We ran Ziman's formula (on r2SCAN's electron-phonon coupling, with PBEsol's spin-orbit correction) on TaAlSi (space group Fdd2) (spin-orbit: if heavy) and found that its relative increase in electron-phonon resistivity with temperature at 300 K in r²SCAN (spin-orbit correction included, if any) is 0.381 % per K.

As measured, AgInS2 (I-42d) has a band gap of 1.91 eV (chalcopyrite, 300 K, direct, unpolarised light, photoconductivity). When chalcopyrite AgInS$_{2}$ (space group I-42d) is calculated with HSE06 hybrid DFT, the computed band gap is 1.48 eV.

When ordered LiZr$_{0.5}$Ti$_{0.5}$PtGa (space group R3m) is calculated with r2SCAN meta-GGA, the shear elastic modulus is 72 GPa and the elastic modulus (E) is 186 GPa.

When InTe (space group R3m) is calculated with r2SCAN+rVV10, the net spin moment is 0.00 Bohr magnetons per atom.

We ran phonons at Γ and the response to a field (r2SCAN+rVV10) on Se5S (space group P2/c) (temperature: 600, bands: hse06, carriers: electrons, doping: 19) and found that its zero-frequency dielectric constant ε(0) given to AMSET is 8.7 and its effective POP energy is 15 meV.

When CaAs2O6 (space group C2/c) is calculated with r2SCAN meta-GGA, the electronic dielectric permittivity ε$_{el}$ (r2SCAN meta-GGA) is 2.78.

When CsMg6Al5Te14 (space group P1) is calculated with G0W0@r2SCAN, the minimum direct gap from r²SCAN-based G₀W₀ is 3.69 eV and the energy difference between the lowest direct and fundamental quasiparticle gaps (G₀W₀, r²SCAN starting point) is 0.06 eV.

When SnF$_{3}$ (space group P6/mmm) is calculated with r2SCAN+rVV10, the a-axis plasma frequency is 2.55 eV, the plasma frequency for light polarized along b is 2.55 eV, the c-axis plasma frequency is 3.24 eV and the maximum plasma frequency over all directions is 3.24 eV.